Computed values

* alpha-Al2O3 (R-3c), Zr–C complex (Zr_Al–C_O), charge 0, spin 1/2, about C1 symmetry, nucleus: Al with 5 O at 1.87 to 2.05 Å and 1 C at 1.92 Å, 1.92 Å from the atom with the most spin: DD-PBE0 on HSE06 geometries quadrupole coupling eQVzz/h of ²⁷Al -12.9 MHz, net spin on the atom (in its Voronoi cell) 0.004 electrons
* AlN, Sc–S complex (Sc_Al–S_N), charge 0, spin 1/2, about Cs symmetry, nucleus: Al with 3 N at 1.85 to 1.87 Å and 1 S at 2.19 Å, 3.71 Å from the atom with the most spin, mean of 2 alike: HSE quadrupole coupling eQVzz/h of ²⁷Al 10.5 MHz, field-gradient asymmetry η 0.28, net spin on the atom (in its Voronoi cell) 0.009 electrons, net s spin on the atom (in its PAW sphere) 0.001 electrons, net p spin on the atom (in its PAW sphere) 0.003 electrons